reaction CH3C(CH2)C(CH3)CH3* → dmbd* + H* on Ru(10-15), dmbd: 2,3-dimethylbutadiene / harmonic transition-state theory on optB88-vdW//rev-vdW-DF2 (remark: the same calculation in rev-vdW-DF2 missed its lab check on barriers) / log10 k_fwd (s⁻¹) at 200 °C 12.8 / log10 k_fwd (s⁻¹) at 300 °C 12.8 / log10 k_fwd (s⁻¹) at 400 °C 12.9 / log10(k_rev/s⁻¹) at 300 °C, per site at unit coverages 6.6
monoclinic zirconium(IV) oxide [#14], aluminum-on-zirconium substitution (AlZr), charge state -1, free-carrier scattering neglected, defect concentration 1 × 10²⁰ cm⁻³, directionally averaged / PBEsol (partly with r2SCAN force constants) + T-matrix and Boltzmann transport (remark: the same calculation in r2SCAN missed its lab check on dopants that give free carriers; the defect's scattering is probably a little low; the host's anharmonic force constants fit less well than usual) / lattice thermal conductivity at room temperature with defect scattering from force-constant changes only 9.09 W/mK